DFT results

crystal & space group & method & remark & electron effective mass [m_e] & observed \\
\hline
rocksalt thallium(I) chloride & #225 & PBEsol & - & 0.32 & TlCl (Pm-3m): electron mass 0.56 m_e (polaron mass, cyclotron resonance) \\
rhombohedral Al$_4$SiGe$_3$O$_{14}$ & #166 & PBEsol & - & 0.30 & - \\
triclinic SrBO$_3$ & #1 & PBEsol & doubtful: two programs disagree under PBEsol & 0.85 & - \\
hexagonal Li$_6$AsSb & #187 & PBEsol & - & 0.28 & - \\
monoclinic TiZrHfS6 & Cm, monoclinic & rVV10 & doubtful & 0.78 & - \\
monoclinic CaSbO$_2$Cl & #11 & r2SCAN & - & 0.87 & - \\
tetragonal BaNaN & #107 & HSE06 & - & 0.22 & - \\
tetragonal GdSeF & #129 & r2SCAN+SOC & - & 0.37 & - \\